Computed values

formula  case  functional  remark  result
the gas-phase dissociation Se(CF3) → Se + CF3  -  PBE0-D3(BJ)//ωB97X-D3(BJ)  not checked against measurements  dissociation energy at 0 K 2.59 eV
3C-SiC (F-43m) with Sb on 1.56% of the C sites (7.6×10²⁰ cm⁻³)  periodic array of neutral dopants, at the undoped r2SCAN lattice, no spin-orbit coupling  r2SCAN  not checked against measurements  height of the Fermi level above the conduction band bottom in the undoped crystal with the same free-electron density and a uniform neutralising background 0.422 eV
Sn on S's site in free-standing monolayer 1T-SnS2  -  r2SCAN+rVV10  not checked against measurements  formation energy when neutral (from α-Sn and α-S) 2.12 eV; E^f(q = 0) at the Sn-rich limit 1.43 eV; E^f(q = 0) at the S-rich limit 3.50 eV
amorphous In-Ga-Zn-O (In:Ga:Zn = 2:2:1)  Ga atom (bonded to 4 O at 1.83 to 1.93 Å), quenched, defect-free, sample ID 8  r2SCAN  such values missed their lab check; a learned potential made the glass  ⁷¹Ga NMR quadrupolar coupling parameter C_Q 12.1 MHz; EFG asymmetry parameter η 0.31